Computed values

* Nb3MoCN2 in Immm, #71, (100) surface, 4.4 Å film: HSE06 (remark: doubtful) workfunction 3.13 eV
* Cu6Zn5Ge in P2/m, #10, neutral Cu vacancy (next to 4 Cu, 1 Ge and 7 Zn), 24-atom cell, from the pure elements: MACE-MPA-0 (machine-learned potential) formation energy E_f 0.43 eV
* LaY5As6 in C2/m, #12: r2SCAN cell volume per atom 25.5 Å3/atom
* Pd6Ag5Bi in Cmmm, #65, (010) surface, 12.5 Å film: HSE06 workfunction 4.53 eV
* iron monosilicide in Pm-3m, #221, Pt-on-Fe substitution, 1 in 16: r2SCAN unit cell dimension a 2.756 Å, average distance from the impurity site to the 8 nearest atoms 2.493 Å, ΔV/V (per-atom volumes) 3.195 %
* In2Po5 in C2/m, #12, ultrathin sheet, 2 layers: HSE12 calculated band-gap energy 1.33 eV
* Pd5HgP in P4/mmm, #123, Zn-on-Hg substitution, 1 in 4: r2SCAN substitutional energy -0.63 eV
* TiVSn2S8 in P2/m, #10, ultrathin sheet, 2 layers: HSE06+D3(BJ) (remark: doubtful) electron affinity 5.97 eV
* W3PN2 in P-62c, #190: r2SCAN formation energy from the elements 0.01 eV per atom
* Ti2Rh in I4/mmm, #139, In-on-Rh substitution, 20% In: LDA density of electronic states g(E) within roughly 0.4 eV on either side of the Fermi level 0.743 states/eV per atom
* LaGa2Al4 in Cmmm, (100) surface, 10.6 Å film: PBEsol surface energy per unit area 0.98 J/m2
* Ga2AlNP2 in Cm: PBE0+SOC calculated maximum bandgap in the neighbourhood of the Fermi energy 1.353 eV, calculated HOMO-LUMO gap 1.353 eV
* Co3Cu4Al in P3m1, #156: r2SCAN formation energy from the elements 0.06 eV per atom
* Rh2NiGe in Fm-3m, #225, (110) surface, 6.2 Å film: HSE06 calculated band-gap energy 0.00 eV
* RuPt4Pd in P4/mmm, #123, (110) surface, 5.8 Å film: MS-B86bl density of electronic states g(E) within roughly 0.2 eV on either side of the Fermi level 1.367 states/eV per atom
* NbSn in Cmcm, (001) surface, 17.7 Å film: optB88-vdW (remark: doubtful: it includes the strain energy of another functional's geometry) surface energy per unit area 1.78 J/m2